Simulation summary

PdPtS2 (I4122) by TM => ΔH_mix relative to PtS (P42/mmc) and PdS (P42/mmc) -1.347 meV per atom